DFT results

Zr₈N₃O₂(110) slab in C2/m, 16.5 Å thick film by r2SCAN => electronic DOS in a window of about ±0.2 eV centered on the Fermi energy 0.551 states/eV per atom
Al₄B₄N₇P in Pm, point defect Si(B) (site 3 of 4), doped with 12.5% silicon by PBEsol => electronic DOS in a window of about ±0.4 eV centered on the Fermi energy 0.078 states/eV per atom
LiCa₂AgCl₆ in R3, point defect Agᵢ×, 30-atom host supercell by r2SCAN (remark: doubtful: the cell isn't fully relaxed) => total magnetic moment per cell 0.894 Bohr magnetons, highest spin magnetic moment among all atomic sites 0.218 Bohr magnetons
Zr₄NbZn₅(110) slab in P4/mmm, 9.5 Å thick film by r2SCAN+SOC => workfunction 4.18 eV
Pb₂Bi₂S₃Po₂ in P3̄m1, point defect Pb(S)× (next to 3 Bi and 3 Pb), 36-atom host supercell by HSE06 => total magnetic moment per cell 2 Bohr magnetons, highest spin magnetic moment among all atomic sites 0.283 Bohr magnetons
AgCu₈Se₆ in R3̄, point defect S(Se), 1/12 substitution by HSE06 (remark: doubtful: the cells may differ in a second way, such as a distortion that only some of them made, so their differences needn't come from the stated change) => substitution energy -0.07 eV
MgCd₅Te₆ in P4̄m2, point defect As(Te) (site 1 of 3), 1/12 substitution by r2SCAN+D4 => substitution energy 1.72 eV
Ru₃Pt₂Ni(010) slab in Cm, 8.1 Å thick film by r2SCAN => electronic DOS in a window of about ±0.2 eV centered on the Fermi energy 1.096 states/eV per atom, spin polarization around the Fermi energy -5.59 %, highest spin magnetic moment among all atomic sites 1.615 Bohr magnetons
Mn5Si3-type Zr5Si3 in P63/mcm, Pb substituting for Si, 16.7% Pb by HSE12s+SOC => electronic DOS in a window of about ±0.4 eV centered on the Fermi energy 0.421 states/eV per atom
BaMgH₄(110) slab in Cmcm, 11.8 Å thick film by PBEsol => valence band maximum below the vacuum level 3.15 eV
TaMoS₃Te in P2/m, point defect In(Mo), 1/4 substitution by r2SCAN+D3(BJ) => length of lattice vector a 5.818 Å, b-axis lattice constant 3.409 Å, lattice constant c 12.90 Å, ⟨d⟩ from the doped site to its 6 NNs 2.655 Å, change in cell volume per atom 5.215 %
KNaTl₂Br₄ in P2/m, point defect Pb(Tl) (site 1 of 2), 1/8 substitution by PBEsol => substitution energy 1.55 eV
HfZr₂Se₃Te₃ in Cm, isolated sheet, 1 layer thick by rVV10 => energy of cleavage 0.39 J m-2
Sn₃GeS₄Se₄, point defect Cl(S) (site 3 of 4) in a sheet, 1/12 substitution by r2SCAN => theoretical maximum gap around the Fermi energy 0.766 eV, theoretical E_LUMO − E_HOMO 0.000 eV
U₂Ir₂Sn(100) slab in P4/mbm, 3.8 Å thick film by PBEsol => magnetization M 0.71 Bohr magnetons per atom
PbZrF₆ (lead hexafluorozirconate), thin (110)-oriented layer, thickness of about 9 Å, with substitution of the outermost F by Cl by PBEsol => valence band maximum below the vacuum level 7.68 eV
Al₂PAs in P6̄m2, point defect S(As), 1/9 substitution by r2SCAN => substitution energy -1.51 eV
Co₃NiCu₆ in C2 by PBEsol => ΔE_f 0.08 eV atom⁻¹
Nb₅WC₃ in P3m1, point defect Zr(W), 1/4 substitution by r2SCAN => substitution energy -0.93 eV
Fr₂Tl₃I₅(010) slab in C2/m, 5.1 Å thick film by PBEsol => specific surface energy 0.11 J m-2
ThNiSi(100) slab in I4₁md, 8.1 Å thick film by HSE06 (remark: doubtful: it includes the strain energy of another functional's geometry) => specific surface energy 1.81 J m-2
Sc4Al3N7 in C2/m, Ge substituting for Al (site 1 of 2), 1 in 9 by LDA (remark: doubtful: it includes the strain energy of another functional's geometry) => substitution energy 3.40 eV
RuIr₃(111) slab in Pm3̄m, 8.8 Å thick film by HSE06 (remark: doubtful: it includes the strain energy of another functional's geometry) => specific surface energy 2.77 J m-2
Ca₃STe₂(101̄0) slab in P6₃/mmc, 3.7 Å thick film by optPBE-vdW => E_vac − E_CBM 3.31 eV